Computed values

ZrGeO4 [#65], -0.75% equibiaxial strain in (001) by HSE → theoretical bandgap energy 3.16 eV